When a substitutional F impurity at the B site (F_B) (9-fold site) in Nb3B4 [C2/m] (1 out of 20) is calculated with r2SCAN, the substitutional energy is 0.7 eV. When I substituting for Te in Y2BiTe [R-3m] (1 in 7) is calculated with HSE06, the substitutional energy is 1.6 eV. When a substitutional Zn impurity at the In site (Zn_In) (site 1 of 2) in ordered In0.25Ga0.375Al0.375P [Pm] (1 out of 4) is calculated with vdW-DF-cx (remark: doubtful: it includes the strain energy of another functional's geometry), the substitutional energy is 0.4 eV. We ran r²SCAN+rVV10 on a substitutional In impurity at the Ag site (In_Ag) in Ti3AgCu4 [Pmm2] (1 out of 4) and found that its substitutional energy is -0.3 eV. When a substitutional B impurity at the C site (B_C) in NaCN4H3O [Pmma] (1 out of 4) is calculated with LDA (remark: doubtful: it includes the strain energy of another functional's geometry), the substitutional energy is 1.2 eV. We ran HSE06 on As substituting for Si in GdIr2Si2 [I4/mmm] (1 in 10) (remark: not the ground state) and found that its substitutional energy is 1.0 eV. When a substitutional I impurity at the S site (I_S) (site 3 of 5) in Hf3S5Te [P3m1] (1 out of 20) is calculated with PET-MAD-S 1.6 (machine-learned potential) (remark: doubtful: it includes the strain energy of another functional's geometry), the substitutional energy is 1.0 eV. When a substitutional Co impurity at the As site (Co_As) (3-fold site) in As2Se3 [C2/m] (1 out of 12) is calculated with rVV10, the substitutional energy is 0.6 eV. When a substitutional Li impurity at the Pt site (Li_Pt) in sudovikovite (PtSe2) (1 out of 9) is calculated with HSE06 (remark: doubtful: it includes the strain energy of another functional's geometry), the substitutional energy is 1.3 eV. We ran r2SCAN on a substitutional Si impurity at the Al site (Si_Al) (next to 6 Ag and 4 Al) in YAg7Al5 [C2] (1 out of 10) and found that its substitutional energy is 0.8 eV. We ran PBEsol on a substitutional Au impurity at the Mg site (Au_Mg) (4-fold site) in beta′-Mg9Si5 (1 out of 18) and found that its substitutional energy is -0.3 eV. When P substituting for Te (next to 2 Cd and 2 Zn) in Cd3ZnS2Te2 [Pmm2] (1 in 8) is calculated with PET-OMAD-S+D3(BJ) (machine-learned potential), the substitutional energy is 0.8 eV.